* clean RuAl(110), surface Al atom (bonded to 6 Ru and 4 Al, and to C of the adsorbate; level with the adsorbate-free surface's top heavy atom) beside reacted GaMe3 (split into CH3Ga (on Ru), CH3 (on Ru) and CH3 (on Al and Ru)), adsorbed at an areal density of 1.00/nm²: r²SCAN+rVV10 (remark: other products may be lower) shortest bond length Al-Ru 2.56 Å, longest bond length Al-Ru 2.64 Å, shortest bond length Al-Al 2.90 Å, longest bond length Al-Al 3.02 Å, bond length Al-C (to the adsorbate) 2.25 Å